Calculated properties

Task: estimate the DFT (r2SCAN) result for Mg4SSe2Te [Pmm2].
Answer: volume 27.0 Å3/atom

Q: What does SOGGA give for tetragonal AgAu₅Zn₂ [I4/mmm]?
A: The E_f is -0.13 eV atom⁻¹.

Task: estimate the r²SCAN+SOC result for tetragonal Mo₅Cu [P4/mmm].
Answer: volume 15.0 Å3/atom

Q: What does DFT (PBEsol) give for trigonal Sr₂CaO₃ [P3̄m1] (biaxial ε_∥ = +1%, (0001) plane) (remark: without LO-TO splitting)?
A: The maximum zone-center phonon frequency (no LO-TO splitting) is 457 cm-1.

Task: estimate the DFT (PBEsol) result for AlB2-type TiB2 [P6/mmm].
Answer: ρ(300 K) 6.4 μΩ-cm
In experiments on TiB2 (P6/mmm), the resistivity is 6.7 μΩ cm (single crystal, 298 K, 16.5 and 90 deg from growth axis).

Task: estimate the MACE-MPA-0 (machine-learned potential) result for Hf2V3Mn [R-3m].
Answer: frequency of the lowest Γ-point optical mode (negative values denote imaginary frequencies) 119.5 cm-1

Task: estimate the GW (G0W0@PBE) result for rhombohedral RbBaSrO₆I [R3].
Answer: computed smallest direct gap 4.420 eV

Task: estimate the DFT (r2SCAN) result for hexagonal V₅MoN₆ [P6̄2m].
Answer: E_f -1.23 eV atom⁻¹

Task: estimate the hybrid DFT (HSE06) result for tetragonal Cs₂KMoBrF₅ [I4mm] (remark: without LO-TO splitting).
Answer: maximum zone-center phonon frequency (no LO-TO splitting) 480 cm-1

Q: What does DFT-LDA give for tetragonal HfRu₂Si₂ [I4/mmm] (remark: doubtful: it includes the strain energy of another functional's geometry)?
A: The E_f is -0.72 eV atom⁻¹.

Task: estimate the DFT (r2SCAN) result for trigonal CdZn₂SeTe₂ [P3m1].
Answer: volume 28.7 Å3/atom

Task: estimate the SevenNet-l3i5 (machine-learned potential) result for rhombohedral Sr₂NaO₂Br [R3̄m].
Answer: bulk modulus K 42 GPa

Q: What does PET-OMAD-S (machine-learned potential) give for CsZn4BiAs2 [P4/mmm] (at 0.5 GPa) (remark: without LO-TO splitting)?
A: The maximum zone-center phonon frequency (no LO-TO splitting) is 223 cm-1.

Q: What does PBEsol+DMFT give for Heusler TiCo₂Ga (biaxial ε_∥ = +4.5%, (001) plane)?
A: The largest persistent d-electron local moment in the paramagnet is 0.377 μB, the max. d-shell μ_inst is 1.581 μB and the quasiparticle mass renormalisation is 1.792.

Q: What does r²SCAN+D3(BJ) give for HfMoGe [Pnma] (+1% uniaxial strain along [010])?
A: The volume is 16.9 Å3/atom.

Q: What does PET-OMat-S (machine-learned potential) give for tetragonal Hf₂MoIn [P4/mmm]?
A: The bulk modulus K is 117 GPa.